Simulation summary

We ran PBE0-D3(BJ) on r2SCAN+rVV10 geometries on the reaction Si-O + H2 → Si-H + H-O of one molecule with one Si-O bond in borosilicate glass with four B to 15 Si (modelled as Si30B8O72) (mean over 3 typical bonds) (remark: the same calculation in r2SCAN+rVV10 missed its lab check on reaction energies; the glass is a bond-switching model) and found that its energy of the product minus that of the free molecule plus the empty glass is 1.30 eV.